Calculations on In₄AsTe₃ in I4/mmm, #139 with r²SCAN+rVV10 yield a bulk modulus of 55 GPa.

With DFT-r2SCAN, we obtain for Mg3MoO6 in R-3 a high-frequency relative permittivity of 4.31.

Calculations on byströmite (magnesium antimonate) (temperature: 300, grain: 50, mass of: Sb, mass: 209.0) with Boltzmann equation in r²SCAN, with Sb's mass set to 209 yield a κ_l,avg (300 K, BTE, r2SCAN, mass of one element modified) of 28.41 W/(m·K), a r2SCAN Boltzmann-transport lattice thermal conductivity κ_l along the best-conducting direction at 300 K after mass substitution on one element of 30.93 W/(m·K), a r2SCAN BTE phonon thermal conductivity κ_ph in the direction of poorest heat conduction at 300 K, with one element assigned a different mass of 27.15 W/(m·K), a κ_lat anisotropy ratio (max/min) at 300 K from the r2SCAN phonon BTE with mass substitution on a single element of 1.14, a direction-averaged κ_L at 300 K without isotope scattering (r2SCAN phonon BTE, modified atomic mass for one element) of 28.93 W/(m·K) and an average phonon linewidth-to-frequency ratio at 300 K from the r2SCAN Boltzmann transport equation with the mass of one element modified of 0.80 %.

Calculations on the (201) NaAu₂Ga surface in Pnma, #62 with DFT-r2SCAN yield a workfunction of 3.5 eV.

Calculations on TeO3 in R-3c (temperature: 300) with r²SCAN+rVV10 yield a maximum directional lattice thermal conductivity at 300 K from the Boltzmann transport equation with r2SCAN of 84.42 W/(m·K), a κ_L (avg., isotopically pure, 300 K, r2SCAN-BTE) of 66.37 W/(m·K), a relative weight of four-phonon processes in the scattering of heat-conducting phonons at 300 K (r2SCAN Boltzmann transport) of 2.0 %, a phonon mean free path at which the normalized cumulative κ_L reaches 0.5 (BTE with r2SCAN, T = 300 K) of 99.0 nm, a phononic thermal conductivity κ_ph parallel to the crystallographic a axis at 300 K from the BTE at the r2SCAN level of 53.43 W/(m·K) and a lattice thermal conductivity along the b axis at 300 K (BTE, r2SCAN) of 53.43 W/(m·K).

With G0W0 from r²SCAN, with spin-orbit coupling where it matters, averaged at 300 K, over all directions, we obtain for In₅As₃Se₃ in Pmm2, #25 a G₀W₀ mean hole effective mass m_h* of 1.066 mₑ.

With TASK, we obtain for HgBeSe₂ in I4̄2d, #122 an excess of the minimum direct energy gap over E_g (DFT, TASK functional) of 0.00 eV.

With HSE06+D3, we obtain for CuHgInTe₃ in Cc, #9 a magnetic moment of 0.0 Bohr magnetons per atom.

Calculations on the (0001) Mg₂In₂Se₅ surface in P3̄m1, #164 with r²SCAN+rVV10 yield an E_surf of 0.1 J/m^2.

With r²SCAN with independent particles and HSE06's gap, at long wavelengths, we obtain for Na₂Zn₂Se₃ in C2/c, #15 an IPA birefringence Δn(0) in the static limit of 0.053 and an independent-particle refractive index in the long-wavelength limit of 2.26.

With DFT-r2SCAN, we obtain for Ti₂GeSi₃ in Amm2, #38 a bulk modulus of 130 GPa.

With DFT-HSE06, we obtain for cesium tetraperoxotantalate(V) in I4̄2m, #121 a calculated band gap of 5.4 eV.